DFT results

PtS2 [P6_3mc, #186] | r²SCAN+rVV10 | density ρ: 7.43 g cm⁻³ | energy relative to competing phases: -95 meV/atom | E_coh: 4.53 eV atom⁻¹ [measured: PtS2 (P-3m1): density = 7.66 g/cm³ (298 K), cohesive energy = 4.25 eV per atom (heats of formation)]
Rb2HfI6 [P2_1/c, #14] | r²SCAN+rVV10 | electron effective mass for density of states calculations: 4.58 m₀ | electron effective mass in the lightest direction: 1.22 m₀ | effective electron mass m_n* in the direction of largest mass: 2.19 m₀ | energy of the next band above the CBM at the same k-point, relative to the CBM: 0.04 eV | density of states effective mass of holes m_dh: 5.52 m₀ | lowest hole effective mass in any crystal direction: 1.22 m₀
C15 LuFe2 | phonons alone in PBEsol, with the spins held in order, at 300 K | phonon-limited electrical resistivity at 300 K: 21.35 micro-ohm cm | mean free path of conduction electrons at 300 K limited by lattice vibrations alone: 5.7 nm
ZrHg3 [Pm-3m] | r2SCAN | total magnetic moment per atom: 0.00 μB per atom